formula  space group  system  method  remark  result
MnPd3  P6_3/mmc  -  TASK  doubtful  spin polarisation of the electronic states near the Fermi level -49.44 %
Bi2ClO4Sm  P4/mmm  -  SOGGA  -  density of electronic states g(E) within roughly 0.2 eV on either side of the Fermi level 0.752 states/eV per atom; spin polarisation of the electronic states near the Fermi level 99.28 %; largest local spin magnetic moment μ_spin 4.974 μ_B
MnCo4In3  R-3m  +0.5% biaxial strain in the (0001) plane  DFT (r2SCAN)  doubtful  volume per atom 14.4 Å³ per atom
Cd4HgTe6Zn  P3m1  +3% uniaxial deformation along [0001]  PET-OMat-S (machine-learned potential)  -  energy difference ΔE with respect to the unstrained lattice 5.431 meV/atom; uniaxial stress σ (positive in tension) 1.634 GPa